Simulation summary

iron(II) molybdate (FeMoO₄) (P2₁/c) by r2SCAN+U → formation energy -1.83 eV/atom [observed: FeMoO4 (phase not stated): formation enthalpy -1075 kJ/mol (298 K)]
Pd2Pt3Al2 (C2/m) by r2SCAN → formation energy -0.69 eV/atom
Sr₂Rh₄GaGe₃ (P4̄m2) by r2SCAN → formation energy -0.78 eV/atom
CaU3Ti8O24 (P-1) by r2SCAN+U → formation energy -3.41 eV/atom
La₇Co₃ (P6₃mc) by r2SCAN → formation energy 0.01 eV/atom
CuMnZrS₄ (Imma) by r2SCAN → formation energy -1.17 eV/atom
CsBrCl (I4/mmm) by r2SCAN+rVV10 → formation energy -1.57 eV/atom
ScRu2Si (Cmcm) by r2SCAN → formation energy -0.71 eV/atom
C12H12N2 (P-1) by r2SCAN+rVV10 → formation energy -0.03 eV/atom
Ca2Cu2As3 (Cmcm) by r2SCAN → formation energy -0.71 eV/atom
Fe₉Co₇ (Pm3̄m) by r2SCAN → formation energy -0.20 eV/atom
Rh₄PtGa (Cmmm) by r2SCAN → formation energy -0.23 eV/atom
Ti₂MoAu₂ (Cmmm) by r2SCAN → formation energy -0.32 eV/atom
C11H9Cl2NO6 (P-1) by r2SCAN+rVV10 → formation energy -0.45 eV/atom
FePt6Cu (P4/mmm) by r2SCAN → formation energy -0.22 eV/atom
MnScInS₄ (Imma) by r2SCAN → formation energy -1.37 eV/atom